Mn7Si2O18 [P42/mnm]
functional: r2SCAN+U
lead of the best altermagnetic order over the best other: 1.1 meV per magnetic atom
mean altermagnetic splitting: 0.036 eV
largest altermagnetic splitting: 0.24 eV

V4O5 [I4/m]
functional: r2SCAN+U
lead of the best altermagnetic order over the best other: -25.7 meV per magnetic atom

tetragonal MoO2
functional: r2SCAN+U
lead of the best altermagnetic order over the best other: -179.0 meV per magnetic atom

MnP-type FeAs
functional: r²SCAN
lead of the best altermagnetic order over the best other: -51.5 meV per magnetic atom